Simulation summary

formula, symmetry, system, theory, surface energy γ [J/m²]
Sr2AgGa, P4/mmm, "(110) surface, 10.8 Å film", r2SCAN, 0.5